First-principles data

According to r2SCAN, Gd2TiO5 [Pnma] has a highest lattice vibrational frequency of 797 cm^-1, an arithmetic mean of the phonon frequencies of 326 cm^-1, a Debye temp. (from avg. phonon frequency) of 625 K, a maximum phonon gap of 39 cm^-1, a vibrational energy at 0 K of 60.6 meV atom⁻¹ and a mass-specific isochoric heat capacity at 298 K of 0.358 J/g·K.
According to r2SCAN+U, BiMn(AsO4)2 [I-4m2] (remark: has imaginary modes; may be too low, without LO-TO splitting) has a highest lattice vibrational frequency of 854 cm^-1.
According to r2SCAN, TiCu3 [Pmmn] has a highest lattice vibrational frequency of 281 cm^-1, an arithmetic mean of the phonon frequencies of 179 cm^-1, a Debye temp. (from avg. phonon frequency) of 344 K, a maximum phonon gap of 13 cm^-1, a vibrational energy at 0 K of 33.3 meV atom⁻¹ and a mass-specific isochoric heat capacity at 298 K of 0.391 J/g·K.
According to r2SCAN, wurtzite-derived Mg2SbN3 has a highest lattice vibrational frequency of 805 cm^-1, a highest longitudinal-optic mode frequency at the Brillouin zone centre of 805 cm^-1, an arithmetic mean of the phonon frequencies of 405 cm^-1, a Debye temp. (from avg. phonon frequency) of 777 K, a maximum phonon gap of 41 cm^-1 and a vibrational energy at 0 K of 75.3 meV atom⁻¹.
At the r2SCAN+U level, Ga2V2O7 [C2/c] shows a highest lattice vibrational frequency of 932 cm^-1, a highest longitudinal-optic mode frequency at the Brillouin zone centre of 931 cm^-1, an arithmetic mean of the phonon frequencies of 387 cm^-1, a Debye temp. (from avg. phonon frequency) of 742 K, a maximum phonon gap of 0 cm^-1 and a vibrational energy at 0 K of 71.9 meV atom⁻¹.
At the r2SCAN level, barium squarate [I4/mcm] shows a highest lattice vibrational frequency of 1821 cm^-1, an arithmetic mean of the phonon frequencies of 622 cm^-1, a Debye temp. (from avg. phonon frequency) of 1193 K, a maximum phonon gap of 370 cm^-1, a vibrational energy at 0 K of 115.6 meV atom⁻¹ and a mass-specific isochoric heat capacity at 298 K of 0.527 J/g·K.
According to r2SCAN, MgHfN2 [I4_1/amd] has a highest lattice vibrational frequency of 743 cm^-1, a highest longitudinal-optic mode frequency at the Brillouin zone centre of 722 cm^-1, an arithmetic mean of the phonon frequencies of 367 cm^-1, a Debye temp. (from avg. phonon frequency) of 703 K, a maximum phonon gap of 0 cm^-1 and a vibrational energy at 0 K of 68.2 meV atom⁻¹.
According to r2SCAN, In2O(PO4) [P-1] has a highest lattice vibrational frequency of 1128 cm^-1, a highest longitudinal-optic mode frequency at the Brillouin zone centre of 1128 cm^-1, an arithmetic mean of the phonon frequencies of 426 cm^-1, a Debye temp. (from avg. phonon frequency) of 816 K, a maximum phonon gap of 317 cm^-1 and a vibrational energy at 0 K of 79.1 meV atom⁻¹.
At the r2SCAN level, Fe3Al2Si4 [Cmcm] shows a highest lattice vibrational frequency of 496 cm^-1, an arithmetic mean of the phonon frequencies of 304 cm^-1, a Debye temp. (from avg. phonon frequency) of 582 K, a maximum phonon gap of 0 cm^-1, a vibrational energy at 0 K of 56.4 meV atom⁻¹ and a mass-specific isochoric heat capacity at 298 K of 0.558 J/g·K.
According to r2SCAN, Cu2InAlSe3S [P1] has a highest lattice vibrational frequency of 423 cm^-1, a highest longitudinal-optic mode frequency at the Brillouin zone centre of 423 cm^-1, an arithmetic mean of the phonon frequencies of 175 cm^-1, a Debye temp. (from avg. phonon frequency) of 336 K, a maximum phonon gap of 36 cm^-1 and a vibrational energy at 0 K of 32.5 meV atom⁻¹.
At the r2SCAN+rVV10 level, CdCl2-type cadmium dibromide [R-3m] shows a highest lattice vibrational frequency of 185 cm^-1, a highest longitudinal-optic mode frequency at the Brillouin zone centre of 183 cm^-1, an arithmetic mean of the phonon frequencies of 104 cm^-1, a Debye temp. (from avg. phonon frequency) of 199 K, a maximum phonon gap of 0 cm^-1 and a vibrational energy at 0 K of 19.3 meV atom⁻¹.
At the r2SCAN+rVV10 level, Ag2HgGeSe2S2 [Fmm2] (remark: has imaginary modes; may be too low, without LO-TO splitting) shows a highest lattice vibrational frequency of 366 cm^-1.
At the r2SCAN+rVV10 level, Ag2SnSe2S [Cmc21] (remark: may be too low, without LO-TO splitting) shows a highest lattice vibrational frequency of 314 cm^-1.
At the r2SCAN level, InP4N7 [Pmn2_1] shows a highest lattice vibrational frequency of 1358 cm^-1, a highest longitudinal-optic mode frequency at the Brillouin zone centre of 1358 cm^-1, an arithmetic mean of the phonon frequencies of 579 cm^-1, a Debye temp. (from avg. phonon frequency) of 1111 K, a maximum phonon gap of 173 cm^-1 and a vibrational energy at 0 K of 107.7 meV atom⁻¹.
At the r2SCAN level, Ru3IrO8 [Immm] (remark: may be too low, without LO-TO splitting) shows a highest lattice vibrational frequency of 725 cm^-1.
According to r2SCAN+rVV10, TlBaAsS4 [P2_1/m] has a highest lattice vibrational frequency of 446 cm^-1, a highest longitudinal-optic mode frequency at the Brillouin zone centre of 445 cm^-1, an arithmetic mean of the phonon frequencies of 171 cm^-1, a Debye temp. (from avg. phonon frequency) of 329 K, a maximum phonon gap of 119 cm^-1 and a vibrational energy at 0 K of 31.9 meV atom⁻¹.
According to r2SCAN, shirokshinite (KNaMg2Si4O10F2) has a highest lattice vibrational frequency of 1148 cm^-1, an arithmetic mean of the phonon frequencies of 468 cm^-1, a Debye temp. (from avg. phonon frequency) of 898 K, a maximum phonon gap of 129 cm^-1, a vibrational energy at 0 K of 87.1 meV atom⁻¹ and a mass-specific isochoric heat capacity at 298 K of 0.794 J/g·K.
At the r2SCAN level, strontium sulphite [P2_1/m] shows a highest lattice vibrational frequency of 1028 cm^-1, a highest longitudinal-optic mode frequency at the Brillouin zone centre of 1028 cm^-1, an arithmetic mean of the phonon frequencies of 396 cm^-1, a Debye temp. (from avg. phonon frequency) of 759 K, a maximum phonon gap of 251 cm^-1 and a vibrational energy at 0 K of 73.6 meV atom⁻¹.
At the r2SCAN level, CsCa(NO2)3 [R3] shows a highest lattice vibrational frequency of 1384 cm^-1, a highest longitudinal-optic mode frequency at the Brillouin zone centre of 1384 cm^-1, an arithmetic mean of the phonon frequencies of 439 cm^-1, a Debye temp. (from avg. phonon frequency) of 841 K, a maximum phonon gap of 478 cm^-1 and a vibrational energy at 0 K of 81.6 meV atom⁻¹.
At the r2SCAN level, lithium nitridoferrate(II) [P-1] shows a highest lattice vibrational frequency of 811 cm^-1, a highest longitudinal-optic mode frequency at the Brillouin zone centre of 808 cm^-1, an arithmetic mean of the phonon frequencies of 380 cm^-1, a Debye temp. (from avg. phonon frequency) of 730 K, a maximum phonon gap of 87 cm^-1 and a vibrational energy at 0 K of 70.8 meV atom⁻¹.
According to r2SCAN+rVV10, Hg2As3Br [C2/c] has a highest lattice vibrational frequency of 274 cm^-1, an arithmetic mean of the phonon frequencies of 125 cm^-1, a Debye temp. (from avg. phonon frequency) of 239 K, a maximum phonon gap of 27 cm^-1, a vibrational energy at 0 K of 23.2 meV atom⁻¹ and a mass-specific isochoric heat capacity at 298 K of 0.203 J/g·K.
At the r2SCAN+U level, MgV4O10 [P-1] shows a highest lattice vibrational frequency of 977 cm^-1, a highest longitudinal-optic mode frequency at the Brillouin zone centre of 977 cm^-1, an arithmetic mean of the phonon frequencies of 416 cm^-1, a Debye temp. (from avg. phonon frequency) of 798 K, a maximum phonon gap of 139 cm^-1 and a vibrational energy at 0 K of 77.4 meV atom⁻¹.
According to r2SCAN, scheelite-type scandium orthovanadate [I4_1/a] has a highest lattice vibrational frequency of 915 cm^-1, a highest longitudinal-optic mode frequency at the Brillouin zone centre of 914 cm^-1, an arithmetic mean of the phonon frequencies of 402 cm^-1, a Debye temp. (from avg. phonon frequency) of 771 K, a maximum phonon gap of 157 cm^-1 and a vibrational energy at 0 K of 74.8 meV atom⁻¹.
At the r2SCAN level, Ba2ZnTeO6 [Fm-3m] shows a highest lattice vibrational frequency of 707 cm^-1, an arithmetic mean of the phonon frequencies of 298 cm^-1, a Debye temp. (from avg. phonon frequency) of 571 K, a maximum phonon gap of 46 cm^-1, a vibrational energy at 0 K of 55.4 meV atom⁻¹ and a mass-specific isochoric heat capacity at 298 K of 0.362 J/g·K.